Simulation summary

- GaMn4Ti5 (P4/mmm, #123): r2SCAN plasma frequency 3.40 eV, rms Fermi velocity 3.03 ×10⁵ m/s, resistivity times mean free path 14.3 ×10⁻¹⁶ Ω m², lowest plasma frequency 2.14 eV, highest plasma frequency 3.87 eV, resistivity times mean free path along best axis 10.8 ×10⁻¹⁶ Ω m²
- Al8EuFe2 (Pbam, #55): r2SCAN volume 16.4 Å³ per atom
- Cs2NpNb3O12 (R-3m): HSE06 calculated least direct gap 2.55 eV, calculated band gap with spin-orbit coupling 2.23 eV, calculated least direct gap with spin-orbit coupling 2.23 eV
- Li2BaIn2Sn2 (R-3m): r2SCAN states at the Fermi level per eV per atom of its element (Ba 5d) 0.18, states at the Fermi level per eV per atom of its element (In 5s) 0.053, states at the Fermi level per eV per atom of its element (In 5p) 0.051, states at the Fermi level per eV per atom of its element (Sn 5s) 0.023, states at the Fermi level per eV per atom of its element (Sn 5p) 0.091
- CuPd2Pt6 (P-6m2, #187): r2SCAN reflectance (450 nm) 68 %, reflectance (550 nm) 69 %, reflectance (633 nm) 74 %, reflectance (650 nm) 75 %
- MnRhRuTa (F-43m, #216): r2SCAN nearest neighbours (Mn–Ru) 2.68 Å, nearest neighbours (Ta–Rh) 2.68 Å
- EuF6Nb (R-3m, #166): r2SCAN+U mean spins with what they induce (Eu) 6.97 μB, mean spins with what they induce (Nb) 1.02 μB
- La2BiH3 (C2/m): r2SCAN distance to the next valence band 0.02 eV
- Rh6TiW (P4/mmm, #123): r2SCAN permittivity at 633 nm (ε1) 4.6, permittivity at 633 nm (ε2) 53
- CaMnSiO4 (Cmcm): r2SCAN+U Neel temperature 33 K, mean field temperature 45 K, Curie Weiss temperature -61 K, magnon bandwidth 5.4 meV, fastest magnon speed 2.4 km/s, slowest magnon speed 1.6 km/s [experiment: CaMnSiO4 (Pnma): Néel temperature = 9 K]
- BCa2Rh2 (C2/c, #15): r2SCAN field gradient Vzz (Ca) -4.76 ×10²¹ V/m², field gradient's asymmetry (Ca) 0.84, quadrupole coupling size (Ca) 4.70 MHz, highest NQR line (Ca) 0.930 MHz, field gradient Vzz (Rh) -12.0 ×10²¹ V/m², field gradient's asymmetry (Rh) 0.36
- Ca3LaS4 (Cmmm, #65): r2SCAN daylight through a 10 nm film 92 %, width of hyperbolic range 0.00 eV, mean interband ε2 from 800 to 2500 nm 0.59
- Cs3RbK2H6 (C2/m): r2SCAN+rVV10 shifted to the HSE06 gap onset of direct absorption at 1 per μm 3.51 eV, calculated onset above band gap 0.07 eV, onset of direct absorption at 10 per μm 4.00 eV, direct absorption at 589 nm 0.00 per μm, efficiency of an ideal solar cell 0.5 μm thick by direct absorption 1.2 %
- Au5Ca4Y (P4/mmm, #123): r2SCAN reflectance (450 nm) 42 %, reflectance (550 nm) 38 %, reflectance (633 nm) 66 %, reflectance (650 nm) 70 %
- InSeY2 (Cmcm, #63): r2SCAN+rVV10 energy of formation -1.35 eV per atom
- KSrVO4 (P212121): r2SCAN quadrupole coupling size (Sr) 36.7 MHz, highest NQR line (Sr) 5.76 MHz, field gradient Vzz (V) -1.90 ×10²¹ V/m², field gradient's asymmetry (V) 0.93, quadrupole coupling size (V) 2.39 MHz, highest NQR line (V) 0.465 MHz